DFT results

crystal; space group; case; method; remark; energy of substitution [eV]
rhombohedral bismuth; -; substitutional Sn atom (SnBi), 1 out of 32; r2SCAN; doubtful; 0.3
Y10In3Te3; P-62m; Se substituting for Te, 1 in 6; HSE06; -; -0.2